Simulation summary

We ran r2SCAN on MgIrBi [F-43m] (remark: metallic, and in good metals electrons carry most of the heat) and found that its B/G ratio is 2.93, its longitudinal wave velocity is 3.55 km s⁻¹, its S-wave velocity VS is 1.72 km s⁻¹, its average speed of sound is 1.93 km s⁻¹, its θD is 206 K and its κL,min is 0.50 W m-1 K-1.